{"compound": "NiCuAl", "space_group": "P3m1", "system": "Ge substituting for Al, 25% Ge", "method": "GGA-PBE", "density of states within about 0.4 eV of the Fermi energy [states/eV per atom]": 0.579}
{"compound": "Al6Cu2Ru", "space_group": "P-3m1", "system": "neutral vacant Ru site (VRu), 36-atom simulation cell", "method": "GGA-PBE", "density of states within about 0.4 eV of the Fermi energy [states/eV per atom]": 0.369}
{"compound": "Ni6CuIn5", "space_group": "Pmm2", "method": "GGA-PBEsol", "density of states within about 0.4 eV of the Fermi energy [states/eV per atom]": 0.524}
{"compound": "Ir2AgMn9N3", "space_group": "P-3m1", "method": "r²SCAN", "density of states within about 0.4 eV of the Fermi energy [states/eV per atom]": 0.558, "spin polarization near the Fermi level [%]": -8.35, "maximum site-projected spin moment [Bohr magnetons]": 3.502}
{"compound": "CrSe2 (chromium diselenide)", "system": "2D sheet", "method": "GGA-PBE", "density of states within about 0.4 eV of the Fermi energy [states/eV per atom]": 0.662, "spin polarization near the Fermi level [%]": 81.28, "maximum site-projected spin moment [Bohr magnetons]": 2.369}
{"compound": "Ni3Co3Mn2", "space_group": "P-4m2", "system": "Zn dopant on a Ni site (ZnNi) (next to 4 Co, 4 Mn and 4 Ni), doped with 16.7% zinc", "method": "rSCAN", "density of states within about 0.4 eV of the Fermi energy [states/eV per atom]": 0.801, "spin polarization near the Fermi level [%]": -53.74, "net spin magnetic moment per cell [Bohr magnetons]": 27.42, "maximum site-projected spin moment [Bohr magnetons]": 3.565}
{"compound": "CuSrP", "space_group": "P6_3/mmc", "system": "Cd dopant on a Cu site (CdCu), doped with 12.5% cadmium", "method": "r²SCAN", "remark": "doubtful", "density of states within about 0.4 eV of the Fermi energy [states/eV per atom]": 0.201}
{"compound": "Si2CSn", "space_group": "Cm", "method": "rev-vdW-DF2", "density of states within about 0.4 eV of the Fermi energy [states/eV per atom]": 0.218}
{"compound": "MoW2TaSi8", "space_group": "P2/m", "system": "neutral vacant Si site (VSi) (next to 1 Mo, 5 Si, 2 Ta and 2 W), 24-atom simulation cell", "method": "GGA-PBE", "density of states within about 0.4 eV of the Fermi energy [states/eV per atom]": 0.374}
{"compound": "AuLi3", "space_group": "Fm-3m", "system": "neutral vacant Au site (VAu), 32-atom simulation cell", "method": "PBE+D3", "density of states within about 0.4 eV of the Fermi energy [states/eV per atom]": 0.346}
{"compound": "lautite (CuAsS)", "system": "Li dopant on a Cu site (LiCu), sublattice concentration 1/8", "method": "GGA-PBEsol", "density of states within about 0.4 eV of the Fermi energy [states/eV per atom]": 0.076}
{"compound": "SnMoS2Se2", "space_group": "P3m1", "system": "Sb substituting for Sn, 1 in 4", "method": "GGA-PBEsol", "density of states within about 0.4 eV of the Fermi energy [states/eV per atom]": 0.231}
{"compound": "AlIn3N3Sb", "space_group": "Pmm2", "system": "neutral Sb-on-Al antisite (SbAl), 32-atom simulation cell", "method": "PBE+D4", "density of states within about 0.4 eV of the Fermi energy [states/eV per atom]": 0.144}
{"compound": "AlCo2Nb", "space_group": "P4/mmm", "system": "neutral Co-on-Nb antisite (CoNb), 32-atom simulation cell", "method": "GGA-PBEsol", "density of states within about 0.4 eV of the Fermi energy [states/eV per atom]": 0.750}
{"compound": "Nb3CN2", "space_group": "Amm2", "system": "V substituting for Nb (next to 6 N), 6.67% V", "method": "GGA-PBE", "remark": "doubtful: the average over energy may be far from the value at the Fermi level itself, and can even change the other way", "density of states within about 0.4 eV of the Fermi energy [states/eV per atom]": 0.431}
{"compound": "Ir3RuO8", "space_group": "Cmmm", "system": "neutral vacant Ir site (VIr) (site 2 of 2), 24-atom simulation cell", "method": "GGA-PBE", "density of states within about 0.4 eV of the Fermi energy [states/eV per atom]": 0.551}